[r²SCAN+rVV10 on rescaled rev-vdW-DF2 geometries] single Cl_Si defect 0.6 Å beneath the Si-terminated (111) surface of C54-TiSi2, axes a < b < c, Cl relaxes off the site (remark: the same calculation in rev-vdW-DF2 missed its lab check on pure metals; the clean surface is partly reconstructed): Cl-for-Si substitutional energy with μ(Cl) = E(HCl, gas) − ½E(H2, gas) and μ(Si) = E(solid Si) per atom = -0.80 eV, segregation energy relative to the equivalent site 4.4 Å below the surface (negative if this site is favored) = -2.96 eV
[r²SCAN+rVV10 on rescaled rev-vdW-DF2 geometries] Ti-substituted Rh(110) (one host atom replaced in the top layer) (remark: the same calculation in rev-vdW-DF2 missed its lab check on pure metals): substitution energy of Ti for Rh relative to bulk Ti and bulk Rh = -2.62 eV, segregation energy relative to the equivalent site 5.2 Å below the surface (negative if this site is favored) = 0.03 eV
[RPBE on rescaled rev-vdW-DF2 geometries] O in place of one Ru atom 4.4 Å below the Ru(10-11) surface, O relaxes off the site (remark: the same calculation in rev-vdW-DF2 missed its lab check on pure metals): O_Ru defect formation energy with chemical potentials from gas-phase H2O minus H2 for O and the elemental solid for Ru = 4.07 eV
[r²SCAN+rVV10 on rescaled rev-vdW-DF2 geometries] substitutional W at the Ni site 1.7 Å below the Ni/Si-terminated NiSi(111) surface, axes b < a < c (remark: the same calculation in rev-vdW-DF2 missed its lab check on pure metals): energy to replace one nickel atom with tungsten, using solid tungsten and ferromagnetic solid nickel as reservoirs = 1.95 eV, segregation energy relative to the equivalent site 4.0 Å below the surface (negative if this site is favored) = -0.08 eV
[rev-vdW-DF2] single Ga_Si defect 2.5 Å beneath the Si-terminated t-MoSi2(112) surface (remark: this method missed its lab check on pure metals): E_form(Ga_Si) with respect to GaH3(g) − 3/2 H2(g) and solid Si = -0.82 eV, segregation energy relative to the equivalent site 4.4 Å below the surface (negative if this site is favored) = 0.06 eV